Simulation summary

Crystal  Symmetry  Theory  Cell volume per atom [Å3/atom]
Ag5Au5Pt2  Pmmm, #47  PBEsol  16.5
AlGa2P3  Cm, #8  r2SCAN  20.3